DFT results

| crystal | case | theory | remark | peak cross-section of the O K-edge absorption (1st of 4 peaks) [Mb] | peak cross-section of the O K-edge absorption (2nd of 4 peaks) [Mb] | peak cross-section of the O K-edge absorption (3rd of 4 peaks) [Mb] | peak cross-section of the O K-edge absorption (4th of 4 peaks) [Mb] |
|---|---|---|---|---|---|---|---|
| amorphous In-Ga-Zn oxide (In:Ga:Zn = 3:2:1) | O atom (neighbours Zn at 1.92 Å (which has 5 O), In at 2.14 Å (5 O), In at 2.28 Å (6 O), In at 2.44 Å (5 O)), defect-free, quenched sample 4, 1 eV broadening, energy scale calibrated to ZnO's measured peak | r2SCAN with half a core hole | not checked against measurements; a learned potential made the glass | 1.08 | 1.15 | 0.66 | 0.44 |